{"formula": "a single Ru adatom on Pt(111) under 3% of biaxial compression", "xc": "r2SCAN+rVV10", "nearest-neighbor Pt distance at the lowest-energy site [Å]": 2.49, "adsorption height at the most stable site, measured from the clean surface's topmost atom [Å]": 1.94, "Bader charge at the most stable site [e]": 0.57, "magnitude of the adatom's Hirshfeld magnetic moment (spin only) at the lowest-energy site [μ_B]": 2.90, "hcp-site energy referenced to the fcc site [eV]": 0.063}